DFT (r2SCAN) run on V6RhSi in Pm-3 finished: volume = 13.1 Å³ per atom
DFT (r2SCAN) run on Y-Pd-Cu-Zn compound YPdCuZn in R3m finished: volume = 18.1 Å³ per atom